Simulation summary

crystal, theory, remark, log10 of the forward rate coefficient in s⁻¹ at 200 °C, log10 of the forward rate coefficient in s⁻¹ at 300 °C, log10 of the forward rate coefficient in s⁻¹ at 400 °C, "log10 kb (s⁻¹ per site, unit coverages) at 300 °C", log10 of the reactive sticking coefficient at 300 °C
the reaction Al(CH3)I2* → Al(CH3)I* + I* on Al/Cu-terminated θ-CuAl2(101), harmonic transition-state theory on optB88-vdW//rev-vdW-DF2, the same calculation in rev-vdW-DF2 missed its lab check on barriers; the saddle has no imaginary mode on a rigid slab; the saddle is mainly another motion than the bond's breaking, 12.2, 12.2, 12.2, 10.8, 0.0